Simulation summary

Within r2SCAN+rVV10, a t-Hf$_{0.5}$Zr$_{0.5}$O$_2$ (100) slab in vacuum (P42/nmc, 7 cation layers) (indexing cell: 3.6 × 3.6 × 5.2 Å, cation order: alternating Hf/Zr planes, adsorbates: none) (remark: not checked against measurements; it may have no barrier to the lower form; only metastable) is found to have a magnitude of the cation off-centring relative to the anions, parallel to the surface, at the centre of the film of 0.081 angstrom and an out-of-plane polar displacement of cations relative to anions at the film centre (magnitude) of 0.001 angstrom.